First-principles data

crystal  case  method  remark  result
amorphous InGaZnO4  O atom (bonded to 1 In, 1 Ga and 2 Zn at 1.87 to 2.38 Å), defect-free, quenched sample 7  HSE06 on r²SCAN geometries  such values missed their lab check; a learned potential made the glass  quadrupole coupling C_Q of ¹⁷O 4.21 MHz
amorphous In-Ga-Zn oxide (In:Ga:Zn = 1:3:2)  O atom (bonded to 1 In and 2 Ga; 3.15 Å from the defect) at an O vacancy holding two H (charge +2; as one H on metal and a hydroxyl; the missing O was bonded to 2 In and 1 Ga; nearest metals Ga at 1.9 Å, In at 2.1 Å, In at 2.2 Å, Ga at 3.2 Å and Ga at 3.2 Å)  DFT-r2SCAN  such values missed their lab check; a learned potential made the glass  quadrupole coupling C_Q of ¹⁷O 5.55 MHz; field-gradient asymmetry η 0.10
a-In–Ga–Zn–O with cation ratio In:Ga:Zn = 3:1:2  O atom (neighbours Zn at 1.90 Å (which has 4 O), Zn at 1.92 Å (4 O), Zn at 1.93 Å (4 O), In at 2.25 Å (5 O); 2.66 Å from the defect) at interstitial H (charge -1; as H on metal; nearest metals In at 1.8 Å, Ga at 2.2 Å, Zn at 2.3 Å, In at 3.1 Å and In at 3.3 Å)  LAK on r²SCAN geometries  such values missed their lab check; a learned potential made the glass; usually not the lowest form at this charge  quadrupole coupling C_Q of ¹⁷O 1.43 MHz; field-gradient asymmetry η 0.32
amorphous GaZnO_x (Ga/Zn = 1/5)  O atom (bonded to 4 Zn at 1.93 to 2.02 Å), defect-free quenched configuration #1  r²SCAN with semicore states  such values missed their lab check; a learned potential made the glass  quadrupole coupling C_Q of ¹⁷O 1.67 MHz
a-In–Ga–Zn–O with cation ratio In:Ga:Zn = 1:2:1  O atom (bonded to 2 Ga and 1 Zn; 3.06 Å from the defect) at an O vacancy (charge 0; the missing O was bonded to 1 In, 1 Ga and 1 Zn; nearest metals Ga at 1.6 Å, Zn at 1.8 Å, In at 2.0 Å, Zn at 3.4 Å and Ga at 3.5 Å)  DFT-r2SCAN  such values missed their lab check; a learned potential made the glass  quadrupole coupling C_Q of ¹⁷O 5.22 MHz; field-gradient asymmetry η 0.35
a-In–Ga–Zn–O with cation ratio In:Ga:Zn = 2:1:1  O atom (bonded to 2 In, 1 Ga and 1 Zn; 3.03 Å from the defect) at interstitial H (charge +1; as a hydroxyl; nearest metals Zn at 2.5 Å, In at 2.6 Å, In at 2.7 Å, In at 2.9 Å and In at 3.2 Å)  LAK on r²SCAN geometries  such values missed their lab check; a learned potential made the glass  quadrupole coupling C_Q of ¹⁷O 3.63 MHz
amorphous InGaO_x (In/Ga = 2/1)  O atom (bonded to 2 In and 1 Ga; 3.78 Å from the defect) at interstitial H (charge +1; as a hydroxyl; nearest metals Ga at 2.5 Å, Ga at 2.6 Å, In at 2.7 Å, In at 2.8 Å and In at 2.9 Å)  LAK on r²SCAN geometries  such values missed their lab check; a learned potential made the glass  quadrupole coupling C_Q of ¹⁷O 4.17 MHz
a-In–Ga–Zn–O with cation ratio In:Ga:Zn = 2:2:1  O atom (bonded to 1 In, 2 Ga and 1 Zn at 1.90 to 2.13 Å), defect-free quenched configuration #8  DFT-r2SCAN  such values missed their lab check; a learned potential made the glass  quadrupole coupling C_Q of ¹⁷O 2.13 MHz; field-gradient asymmetry η 0.55
amorphous In-Ga-Zn oxide (In:Ga:Zn = 2:3:1)  O atom (bonded to 3 In; 3.50 Å from the defect) at an O vacancy (charge 0; the missing O was bonded to 1 In and 3 Ga; nearest metals In at 1.8 Å, Ga at 2.0 Å, Ga at 2.3 Å, Ga at 2.3 Å and Zn at 3.5 Å)  HSE06 on r²SCAN geometries  such values missed their lab check; a learned potential made the glass; the sign means little, as η is near 1  quadrupole coupling C_Q of ¹⁷O 5.40 MHz
a-In–Ga–Zn–O with cation ratio In:Ga:Zn = 4:2:3  O atom (bonded to 1 In and 3 Ga at 1.91 to 2.25 Å), defect-free quenched configuration #6  LAK on r²SCAN geometries  such values missed their lab check; a learned potential made the glass  quadrupole coupling C_Q of ¹⁷O 2.48 MHz
amorphous InGaO_x (In/Ga = 1/1)  O atom (bonded to 1 In and 2 Ga at 1.84 to 2.32 Å), defect-free quenched configuration #3  r²SCAN with semicore states  such values missed their lab check; a learned potential made the glass  quadrupole coupling C_Q of ¹⁷O 5.31 MHz
amorphous In-Ga-Zn oxide (In:Ga:Zn = 4:1:1)  O atom (bonded to 2 In and 1 Zn; 3.93 Å from the defect) at an O vacancy holding one H (charge -1; as H on metal; the missing O was bonded to 1 In and 2 Ga; nearest metals Zn at 1.7 Å, In at 1.8 Å, In at 2.3 Å, In at 2.4 Å and Ga at 3.5 Å)  HSE06 on r²SCAN geometries  such values missed their lab check; a learned potential made the glass; metals trap two of the electrons, and in HSE06 such forms are almost never as stable as charge +1  quadrupole coupling C_Q of ¹⁷O 5.30 MHz
a-In–Ga–Zn–O with cation ratio In:Ga:Zn = 5:1:3  O atom (bonded to 4 In; 2.37 Å from the defect) at interstitial H (charge +1; as a hydroxyl; nearest metals Zn at 2.4 Å, In at 2.5 Å, In at 2.8 Å, In at 3.0 Å and In at 3.1 Å)  LAK on r²SCAN geometries  such values missed their lab check; a learned potential made the glass  quadrupole coupling C_Q of ¹⁷O -2.29 MHz
amorphous InZnO_x (In/Zn = 2/1)  O atom (bonded to 2 In and 2 Zn at 1.94 to 2.27 Å), defect-free quenched configuration #1  LAK on r²SCAN geometries  such values missed their lab check; a learned potential made the glass  quadrupole coupling C_Q of ¹⁷O -0.82 MHz
amorphous InZnO_x (In/Zn = 1/2)  O atom (bonded to 1 In and 3 Zn; 3.27 Å from the defect) at an O vacancy holding one H (charge +1; as H on metal; the missing O was bonded to 2 In and 2 Zn; nearest metals Zn at 1.9 Å, In at 2.1 Å, In at 2.3 Å, Zn at 2.9 Å and Zn at 3.5 Å)  DFT-r2SCAN  such values missed their lab check; a learned potential made the glass  quadrupole coupling C_Q of ¹⁷O 1.70 MHz; field-gradient asymmetry η 0.30
a-In–Ga–Zn–O with cation ratio In:Ga:Zn = 3:1:1  O atom (neighbours Ga at 1.85 Å (which has 4 O), In at 2.15 Å (6 O), In at 2.18 Å (6 O); 3.21 Å from the defect) at an O vacancy (charge 0; the missing O was bonded to 2 In and 1 Ga; nearest metals Ga at 1.6 Å, In at 1.9 Å, In at 2.6 Å, In at 3.5 Å and In at 3.7 Å)  HSE06 on r²SCAN geometries  such values missed their lab check; a learned potential made the glass; it may ionize in a larger cell  quadrupole coupling C_Q of ¹⁷O 3.27 MHz; field-gradient asymmetry η 0.84